DFT results

[SCAN+rVV10] Cs2AsF5 (I4mm): computed Eg = 5.14 eV
[HSE06] chalcopyrite CuInSe2 (I-42d), +0.8% biaxial strain in the (110) plane: computed Eg = 0.80 eV [lab value: unstrained CuInSe2 (chalcopyrite, I-42d): band gap = 0.98 eV]
[r2SCANh] Ca₆Se₃O₂ (C2/m, No. 12), +1% biaxial strain in the (001) plane: computed Eg = 0.78 eV
[GW (G₀W₀@r2SCAN)] BaSr₃Mg₂As₄ (barium strontium magnesium arsenide) (Cm, No. 8): computed Eg = 1.83 eV
[PBEsol] Sc3AuGa2 (P4/mmm): computed Eg = 0.00 eV
[DD-r2SCANH+SOC] Rb₂LiRhBr₆ (rubidium lithium rhodium bromide) (P-3m1, No. 164): computed Eg = 4.42 eV
[r2SCAN0] Ti₄Pt₃NiGe₄ (titanium platinum nickel germanide) (R3m, No. 160): computed Eg = 1.97 eV
[LAK] PtSTe (F-43m, No. 216): computed Eg = 0.90 eV
[HSE06] Zn₂HfO₄ (zinc hafnium oxide) (Imma, No. 74): computed Eg = 3.91 eV
[HSE06] In₄GaAsSb₄ (Imm2, No. 44), at 1.5 GPa: computed Eg = 0.36 eV
[HISS] Ti-V-Rh-Pt compound TiVRhPt (Pmmm, No. 47): computed Eg = 0.00 eV
[HSE03] HfGe₃Zr₄N₂ (Fmmm, No. 69): computed Eg = 0.00 eV
[DSH] strontium hydride (Fm-3m, No. 225): computed Eg = 2.84 eV
[HSE06] Na3TeF (Pm-3m), +3.6% uniaxial strain along [111], other dimensions held: computed Eg = 3.01 eV
[HSE06] NiMgS₂ (nickel magnesium sulfide) (P-4m2, No. 115) (remark: doubtful): computed Eg = 0.51 eV
[LDA] Ta-V-Ni-Al compound TaVNi₂Al₂ (P-4m2, No. 115): computed Eg = 0.00 eV
[r²SCAN] Pt₅InP (platinum indium phosphide) (P4/mmm, No. 123): computed Eg = 0.00 eV
[HSE06] ScSbO₄ (Cmmm, No. 65), +0.8% uniaxial strain along [010]: computed Eg = 3.40 eV
[PBEsol] LaTeO₃F (P-1, No. 2), +1% uniaxial strain along [100]: computed Eg = 3.51 eV
[LDA] ZrHfN₂ (zirconium hafnium nitride) (R-3m, No. 166), on the lattice of YHfN2: computed Eg = 0.00 eV
[r²SCAN] Ta-Zn-Al-In compound Ta₆Zn₂AlIn₃ (I4mm, No. 107): computed Eg = 0.00 eV
[M06] Li2Ag2SeS (Pm): computed Eg = 2.56 eV
[WC] Mn-Pd-In compound MnPd₂In (Fm-3m, No. 225), -0.75% biaxial strain in the (001) plane: computed Eg = 0.00 eV
[MS2] magnesium sulfate (I-4, No. 82): computed Eg = 6.14 eV
[HISS] TiMoCo6 (P4/mmm): computed Eg = 0.00 eV
[HSE06] 10H-silicon carbide (P3m1, No. 156): computed Eg = 2.93 eV [lab value: SiC (4H, P63mc): band gap = 3.25 eV (300 K)]
[PBEsol] Ca-In-Sn compound CaIn₂Sn₂ (P-3m1, No. 164): computed Eg = 0.00 eV
[WC] Ni2CuAl (Fm-3m): computed Eg = 0.00 eV
[HSEsol] La2PdPt (Amm2), on the lattice of La2PdCu: computed Eg = 0.00 eV
[HSE06] Mg₃Zn₂O₅ (magnesium zinc oxide) (R-3m, No. 166): computed Eg = 4.71 eV
[HSE06] ilmenite-type manganese metastannate (remark: not the ground state): computed Eg = 2.26 eV
[MS2] Ca2MgNBi (P4/mmm): computed Eg = 0.00 eV